First-principles data

| compound | space group | functional | remark | energy relative to the composition-weighted average of Be₂Sn₂PAs₃ and Be₂Pb₂PAs₃ in their C2 forms [meV atom⁻¹] |
|---|---|---|---|---|
| triclinic As3 Be2 P1 Pb1 Sn1 | P1, No. 1 | optB88-vdW | doubtful: it includes the strain energy of another functional's geometry | 1.569 |